First-principles data

Formula  Symmetry  Case  Method  Remark  Result
amorphous InGaZnO_x (In/Ga/Zn molar ratio 5/1/3)  -  O atom (bonded to 1 Ga and 3 Zn; 2.88 Å from the defect) at an O vacancy (charge +2; the missing O was bonded to 2 In and 2 Zn; nearest metals In at 2.1 Å, Zn at 2.4 Å, In at 2.6 Å, Zn at 2.8 Å and Zn at 2.8 Å)  LAK on r²SCAN geometries  such values missed their lab check; a learned potential made the glass; includes a lasting rearrangement of the glass  NQCC C_Q for ¹⁷O -1.29 MHz
β-Si3N4  P63/m  Cd on Si's site, charge -2, no free-carrier scattering, 1e20 defects/cm³  HSE06 (partly with r²SCAN force constants) + T-matrix and Boltzmann transport  the same calculation in r2SCAN missed its lab check on dopants that give free carriers; the defect's scattering is probably a little low; this method makes the pure crystal's conductivity far too high  mean phonon relaxation rate due to defect scattering at 2 THz 15 ns⁻¹; mean phonon relaxation rate due to defect scattering at 3 THz 330 ns⁻¹; mean phonon relaxation rate due to defect scattering at 4 THz 310 ns⁻¹; mean phonon relaxation rate due to defect scattering at 6 THz 220 ns⁻¹; mean phonon relaxation rate due to defect scattering at 8 THz 190 ns⁻¹; mean phonon relaxation rate due to defect scattering at 12 THz 160 ns⁻¹
α-cristobalite SiO₂(101) surface with 4.9 single silanol groups per nm²  -  band of the O-H stretch of weakly hydrogen-bonded OH bonded to Si (one mode per cell) at the reacting site after the step O-HfCl3* + Me2NNH2 → O-HfCl2(NHNMe2)* + HCl (earlier: HfCl4 binds at O-H and loses Cl as HCl), supercell cross-section 1.6 nm²  r²SCAN+rVV10  such values missed their lab check in r2SCAN+rVV10; the product may have lower forms  harm. freq. 3777 cm-1; harmonic wavenumber after deuteration (H → D) 2753 cm-1
Pd₂Si  P-62m  boron hopping between interstitial positions, direction of maximum diffusivity, only weakly anisotropic, in 1 bar B₂H₆ + 1 bar H₂, extrapolated from the dilute limit ignoring compound formation  RPBE + harmonic transition-state theory on rescaled r²SCAN geometries and vibrations  not checked against measurements  log10 P (permeability in atoms/m/s, T = 100 °C) 0.5
amorphous ternary oxide containing indium and zinc in a mole ratio of 1 to 5  -  12 In atoms, undefected host, quenched structure no. 5  r²SCAN with semicore states  such values missed their lab check, which had only other elements; a learned potential made the glass  mean abs(C_Q) of In-115 over all sites 231 MHz; mean absolute ¹¹⁵In quadrupolar coupling constant C_Q over the 3 sites coordinated by 5 O atoms 271 MHz; mean absolute ¹¹⁵In quadrupolar coupling constant C_Q over the 7 sites coordinated by 6 O atoms 202 MHz
F diffusing outward at the Mo(111) surface  -  F coverage 5.8 atoms/nm² (3 per cell), most weakly bound atom moving from its most stable subsurface site (depth ≤ 2.15 Å) to its most stable surface site, the rest staying adsorbed  BEEF-vdW + harmonic transition-state theory on rescaled rev-vdW-DF2 geometries and vibrations  not checked against measurements; a lower route may have been missed  log₁₀(k/s⁻¹) at 200 °C 10.7; log₁₀(k/s⁻¹) at 300 °C 11.1; log₁₀(k/s⁻¹) at 400 °C 11.3
scission of Zr(CH₃O)(CH₃)* into Zr(CH₃O)* and CH₃* on Al-terminated ZrAl₃ (110) in the D0₂₃ (ZrAl3-type) structure  -  -  harmonic transition-state theory on rev-vdW-DF2  this method missed its lab check on barriers; the saddle has no imaginary mode on a rigid slab  log10(k1/s⁻¹), forward step, T = 200 °C 4.9; log10(k1/s⁻¹), forward step, T = 300 °C 6.3; log10(k1/s⁻¹), forward step, T = 400 °C 7.3; 300 °C reverse rate constant per site at unit coverages, log10(k/s⁻¹) 7.9
homogeneous gas-phase ligand-transfer reaction WOF₄ + SiH₃N(CH₃)₂ → WO(N(CH₃)₂)F₃ + SiH₃F  -  -  r²SCAN-D4//ωB97X-D3(BJ)  not checked against measurements  molar reaction enthalpy ΔrH at T = 298 K -51.2 kJ/mol
2H-MoTe2  P63/mmc  Fe on Mo's site  HSE06  this charge state isn't settled  minimum Fe–Te interatomic distance in charge state +1 2.64 Å; Fe off-site displacement, q = +1 0.15 Å; minimum Fe–Te interatomic distance in charge state 0 2.65 Å; Fe off-site displacement, q = 0 0.10 Å; minimum Fe–Te interatomic distance in charge state -1 2.63 Å; Fe off-site displacement, q = -1 0.01 Å
clean (111) surface of iridium  -  band of the C-C stretch of CH bonded to two C and Co (the lower in wavenumber of 2 such; one mode per cell) at the reacting site after the step CoCp(CO)2 → Co(C5H5)(CO)* + CO*, supercell cross-section 1.0 nm²  r²SCAN+rVV10  such values missed their lab check in r2SCAN+rVV10; the product may have lower forms  harm. freq. 1138 cm-1; harmonic wavenumber after deuteration (H → D) 1079 cm-1
gaseous W(iPr)F5  -  name: pentafluoro(isopropyl)tungsten  binary-encounter-Bethe (BEB) theory on G0W0 levels//ωB97X-D3(BJ)  not checked against measurements  electron-impact ionization rate constant (Maxwellian EEDF, Te = 2 eV) 1.2e-16 m³/s; electron-impact ionization rate constant (Maxwellian EEDF, Te = 3 eV) 1.5e-15 m³/s; electron-impact ionization rate constant (Maxwellian EEDF, Te = 5 eV) 1.4e-14 m³/s; electron-impact ionization rate constant (Maxwellian EEDF, Te = 10 eV) 9.2e-14 m³/s
wurtzite GaN  P6₃mc  oxygen–manganese defect pair (O_N–Mn_Ga), charge 0, spin 5/2, about Cs symmetry, nucleus: Ga with 4 N at 1.90 to 1.96 Å, 3.19 Å from the atom with the most spin, mean of 2 alike  PBEsol on HSE06 geometries  the isotropic part lacks core polarization  isotropic hf interaction constant a of ⁶⁹Ga 13.3 MHz; Ga-69 dipolar hyperfine constant A_dip (A∥ = A_iso + 2A_dip) 0.69 MHz